Calculated properties

With DD-RSH-CAM, we obtain for a Rh_{Zr} center in polar orthorhombic zirconium dioxide (remark: less sure for a partly filled d or f shell; a charge may not be stable) a transition level above valence band (-3/-4) of 5.42 eV and a transition level below conduction band (-3/-4) of 1.06 eV.
With r²SCAN ΔSCF on HSE06 geometries, we obtain for a Si atom (bonded to 4 O at 1.59 to 1.82 Å; 2.9 Å from the defect's centre; 6.1 Å into the amorphous SiO2 from the other interface) at an O vacancy (charge +2; 4.6 Å into the amorphous SiO2 from the interface) in a stack of orthorhombic Hf0.5Zr0.5O2(100) on amorphous SiO2 (remark: atoms' shifts narrowly missed their lab check; one small model of the interface; the alloy is an ordered stand-in; atoms move off their sites; the frozen core made Si's shifts 12% too large in test molecules; not converged with the cell's size) a core-level Si 2p binding-energy shift (relative to the same atom without the defect) of 1.47 eV.
With harmonic transition-state theory on RPBE//rev-vdW-DF2, we obtain for the surface reaction HCOOH(ads) → HCO(ads) + OH(ads) on C2H5-covered Ru(10-15) (5.9 C2H5 per nm²) (1.35 nm² cell) (remark: the layer rearranges into a higher form than its reference, and a lower one may exist; the layer rearranges into a lower form than its reference; the layer has a lower arrangement that the search missed; the barrier may be too high, as the path starts above the reactants' lowest state; the search may have missed a lower arrangement of the layer) a log10 of the backward rate constant in s⁻¹ (300 °C, per site at unit coverages) of 0.5.
With rev-vdW-DF2//r²SCAN+rVV10, we obtain for the reaction N-H* + N-AlMe(OiPr)* → (N)2Al(OiPr)* + CH4 (later ligand exchange; following N-H* + AlMe2(OiPr) → N-AlMe(OiPr)* + CH4; the grafted Al is bonded to one N and two NH2 of the surface) on β-Si3N4(0001) with NH2 at 6.0 × 10¹⁴ cm⁻² and NH at 6.0 × 10¹⁴ cm⁻² (1.50 nm² cell) (remark: not checked against measurements) a reaction energy (to the separated products, at the best site found) of -0.50 eV.